First-principles data

rhombohedral Al31AuO48 in R3 by PBE0 (remark: the magnetic order is undecided) => highest magnetic moment on any atom 0.90 Bohr magnetons, μ0M 0.03 T
tetragonal RuMo2B2 in P4/mnc by r²SCAN => heat of formation -0.39 eV per atom
(001)-oriented monoclinic AgCuCa3 surface in P21/m by r2SCAN+rVV10 => specific surface energy 0.72 J/m2
(102)-oriented tetragonal NbP surface in I41md by r²SCAN => specific surface energy 2.46 J/m2
tetragonal MgCu2GeTe4 in I-42m by HSEsol => theoretical min. direct gap 1.03 eV, theoretical E_gap with SO coupling 0.75 eV, density ρ 5.50 g/cm³, energy relative to competing phases 6 meV per atom
BiAl2S4 in P4/nnc by HSE06 => theoretical min. direct gap 3.50 eV, theoretical E_gap with SO coupling 2.37 eV
orthorhombic Zn3Cs2GeSb4 in Ibam by r²SCAN => magnetic moment 0.00 μB per atom
tungstenite (WS2) in P63/mmc by DD-r2SCANH with spin-orbit coupling => Eg^dir − Eg (DD-r2SCANH) 0.56 eV
tetragonal Ti3Ge in I-4 by LDA => average volume per atom 15.7 Å^3/atom
Ca8HgZnFe6Si16O48 in C2, carriers: electrons by HSE06 (remark: without spin-orbit coupling) => minimum vertical separation between the two lowest conduction bands near the CBM (HSE06, up to 5 eV) 0.89 eV
hexagonal ZnTbGe in P63/mmc by r²SCAN (remark: 4f moments left out) => magnetic moment 0.00 μB per atom
MgHfO3 in R3c, (01-12) surface by r2SCAN+rVV10 (remark: may be polar) => specific surface energy 2.16 J/m2